Calculated properties

hexagonal lanthana (P-3m1), V(O)–V(O), charge +1, spin 1/2, on the O site with 6 La at a mean 2.73 Å and the O site with 4 La at a mean 2.39 Å, about Cs symmetry, nucleus: La with 6 O at 2.33 to 2.76 Å, 3.75 Å from the atom with the most spin | HSE06 (remark: hardly checked against measurements for such a metal; the orbital term is left out, and may be large; the isotropic part lacks core polarization) | isotropic ¹³⁹La hyperfine coupling a: -102 MHz | axial ¹³⁹La hyperfine coupling b (A∥ = a + 2b): -9.81 MHz
HZO (HfZrO₄) (Pc), La(Zr), polar orthorhombic phase, Hf and Zr in alternate (001) planes, charge +2, spin 3/2, about C1 symmetry, nucleus: La with 8 O at 2.29 to 2.91 Å, part of the defect, 4.7 Å from the atom with the most spin | HSE06 (remark: a lower, rearranged state exists; the ground state is unsure; the defect's images may have set the spin's place; the isotropic part lacks core polarization) | isotropic ¹³⁹La hyperfine coupling a: 46.0 MHz | axial ¹³⁹La hyperfine coupling b (A∥ = a + 2b): 14.0 MHz